DFT results

Vac(As) in zinc-blende gallium(III) arsenide (space group F-43m, No. 216) (charge 0, spin 1/2, about Cs symmetry, nucleus: As with 4 Ga at 2.45 to 2.46 Å, 6.28 Å from the atom with the most spin, mean of 2 alike) was studied in PBEsol on HSE06 geometries (remark: this charge is never the stable one; the isotropic part lacks core polarization; in a test radical the isotropic part was over 25% off the all-electron value), where its ⁷⁵As isotropic hfcc equals 67.1 MHz and its ⁷⁵As dipolar hyperfine coupling A_dip (A∥ = A_iso + 2A_dip) equals 4.97 MHz.
The Al(Si)-As(Si) associate in alpha-quartz silicon dioxide (space group P3221, No. 154) (charge +1, spin 1/2, about C1 symmetry, nucleus: As with 4 O at 1.65 to 1.68 Å, part of the defect, 4.05 Å from the atom with the most spin) was studied in PBEsol on HSE06 geometries (remark: HSE06, which gave the structure, may spread the hole too far; the isotropic part lacks core polarization; in a test radical the isotropic part was over 25% off the all-electron value), where its ⁷⁵As isotropic hfcc equals -1.37 MHz and its ⁷⁵As dipolar hyperfine coupling A_dip (A∥ = A_iso + 2A_dip) equals 0.11 MHz.